DFT results

Li2Ta3N5 in C2/m, Nb substituting for Ta (site 2 of 3), 8.33% Nb | BLYP | average DOS within approximately ±0.4 eV of the Fermi level 0.154 states/eV per atom
Mo2RuAl5 in P4/mmm, Fe substituting for Ru, 1 in 4 | v2-sregTM | average DOS within approximately ±0.4 eV of the Fermi level 0.618 states/eV per atom | spin polarisation near the Fermi level -2.19 % | maximum local spin moment 2.224 μ_B
CaGeN in P4/nmm, neutral Ge-on-Ca antisite, 24-atom cell | r2SCAN meta-GGA | average DOS within approximately ±0.4 eV of the Fermi level 0.154 states/eV per atom
In$_5$NiRh$_4$ in P4/mmm, $\mathrm{Al_{In}}$ center (site 1 of 3), 1 of 20 replaced | DFT (PBEsol) | average DOS within approximately ±0.4 eV of the Fermi level 0.454 states/eV per atom
Bi$_2$Pt$_7$CaP$_2$ in I4/mmm, $\mathrm{Co_{Pt}}$ center (12-fold site), 1 of 14 replaced | DFT (PBEsol) | average DOS within approximately ±0.4 eV of the Fermi level 0.534 states/eV per atom | spin polarisation near the Fermi level -33.86 % | total magnetic moment per cell 1.146 μ_B | maximum local spin moment 1.323 μ_B
Mg12PdIn3 in P4/mmm, neutral Mg vacancy (site 2 of 5), 32-atom cell | rMS-RPBEl | average DOS within approximately ±0.4 eV of the Fermi level 0.414 states/eV per atom
PbCu$_6$Pt$_2$Sr$_4$As$_7$ in C2, pair in the close arrangement | BEEF-vdW | average DOS within approximately ±0.4 eV of the Fermi level 0.387 states/eV per atom
GaTi$_2$C MAX phase in P6$_3$/mmc, $\mathrm{Ag_{Ti}}$ center, 1 of 16 replaced | DFT-LDA | average DOS within approximately ±0.4 eV of the Fermi level 0.495 states/eV per atom
AlCu$_2$Co$_3$Ni$_6$ in Immm | r2SCAN meta-GGA | average DOS within approximately ±0.4 eV of the Fermi level 0.807 states/eV per atom | spin polarisation near the Fermi level -59.65 % | maximum local spin moment 2.055 μ_B
SnNbTi$_2$ in P4$_2$/mmc | DFT-LDA | average DOS within approximately ±0.4 eV of the Fermi level 1.418 states/eV per atom
FeCoPd2Mn2Ni2 in P2/m | HSE06 hybrid DFT | average DOS within approximately ±0.4 eV of the Fermi level 0.312 states/eV per atom | spin polarisation near the Fermi level -33.03 % | maximum local spin moment 3.826 μ_B
PdRh$_2$Y$_5$ in Fmmm, neutral $\mathrm{Rh_{Y}}$ center (9-fold site), calculated in a cell of 32 atoms | HSE06 hybrid DFT | average DOS within approximately ±0.4 eV of the Fermi level 0.643 states/eV per atom
GaZn$_7$Ca$_2$ in P$\bar{4}$m2, $\mathrm{Au_{Zn}}$ center (site 2 of 5), 14.3% Au-doped | HSE06 hybrid DFT | average DOS within approximately ±0.4 eV of the Fermi level 0.365 states/eV per atom
Ti$_4$SiN$_2$ in Cmcm, neutral $\mathrm{Ti_{Si}}$ center, calculated in a cell of 42 atoms | HSEsol | average DOS within approximately ±0.4 eV of the Fermi level 0.404 states/eV per atom
Pt$_{12}$FeV$_3$ in P4/mmm | vdW-DF-cx | average DOS within approximately ±0.4 eV of the Fermi level 1.124 states/eV per atom | spin polarisation near the Fermi level 24.09 % | maximum local spin moment 3.221 μ_B
NiRuSc$_2$ in P4/mmm | r2SCAN+SOC | average DOS within approximately ±0.4 eV of the Fermi level 0.405 states/eV per atom
Co3Ga3Ge in R-3m | r2SCAN meta-GGA | average DOS within approximately ±0.4 eV of the Fermi level 0.398 states/eV per atom | spin polarisation near the Fermi level 11.44 % | maximum local spin moment 0.592 μ_B
Hg$_2$Ca in P6/mmm, neutral $\mathrm{V_{Hg}}$ center, calculated in a cell of 36 atoms | TM | average DOS within approximately ±0.4 eV of the Fermi level 0.534 states/eV per atom
TaS$_2$ in R$\bar{3}$m, $\mathrm{In_{Ta}}$ center, 1 of 8 replaced | HSE06+D3(BJ) | average DOS within approximately ±0.4 eV of the Fermi level 0.302 states/eV per atom
ZrY$_3$O in Pm$\bar{3}$m, neutral $\mathrm{V_{Zr}}$ center, calculated in a cell of 40 atoms | OFR2 | average DOS within approximately ±0.4 eV of the Fermi level 1.147 states/eV per atom
Ir2Si in Pnma, Co substituting for Si, 1 in 8 | DFT (PBEsol) | average DOS within approximately ±0.4 eV of the Fermi level 0.633 states/eV per atom | spin polarisation near the Fermi level -9.33 % | total magnetic moment per cell 2.121 μ_B | maximum local spin moment 1.502 μ_B
W$_4$Ti$_4$C$_5$ in R3m, $\mathrm{O_{C}}$ center (site 2 of 3), 1 of 10 replaced | vdW-DF2 | average DOS within approximately ±0.4 eV of the Fermi level 0.581 states/eV per atom
RbPd2F5 in Imma, neutral Rb vacancy, 32-atom cell | r2SCAN+SOC | average DOS within approximately ±0.4 eV of the Fermi level 0.498 states/eV per atom
WTl$_2$Cl$_4$Br$_2$ in C2/m | HSE06 hybrid DFT (remark: doubtful: the cells may be in different spin or electronic states, so their differences needn't come from the stated change) | average DOS within approximately ±0.4 eV of the Fermi level 0.572 states/eV per atom